Computed values

## low-density amorphous InGaZnO$_4$ (5.53 g/cm³), Zn atom (bonded to 3 O; to 4 O without the defect; 2.55 Å from the defect) at interstitial H (charge -1; as a hydroxyl; nearest metals Ga at 2.3 Å, Zn at 2.6 Å, In at 2.8 Å, In at 2.8 Å and Zn at 2.9 Å)
HSE06 on r2SCAN geometries results
remark: such values missed their lab check; a learned potential made the glass; it may ionize in a larger cell; metals trap two of the electrons, and in HSE06 such forms are almost never as stable as charge +1; includes a lasting rearrangement of the glass; the sign means little, as η is near 1
quadrupole coupling C_Q of ⁶⁷Zn: -45.9 MHz